Simulation summary

## gas-phase dissociative electron attachment e⁻ + TiCl3(NEt2) → TiCl3 + NEt2⁻
PBE0-D3(BJ)//ωB97X-D3(BJ) results
remark: not checked against measurements
thermochemical threshold energy at 0 K: 2.43 eV

## SiCl2OCH3 on Si-terminated TaSi2(10-12)
RPBE//rev-vdW-DF2 results
remark: the same calculation in rev-vdW-DF2 missed its lab check
formation energy (against CH4(g), H2O(g), SiH4(g), HCl(g) and H2(g)): -1.22 eV

## monoclinic HfO2 in P2_1/c, nitrogen-on-oxygen substitution paired with a nitrogen-on-oxygen substitution, charge +2, spin 1, on the O site with 3 Hf at a mean 2.08 Å and the O site with 3 Hf at a mean 2.08 Å, about C1 symmetry, nucleus: O with 4 Hf at 2.15 to 2.25 Å, 2.84 Å from the atom with the most spin
r2SCAN on HSE06 geometries results
net spin on the atom (in its Voronoi cell): 0.025 electrons

## the reaction CH3* → CH2* + H* on Ir(211)
RPBE//rev-vdW-DF2 results
activation barrier from the adsorbed reactant: 0.17 eV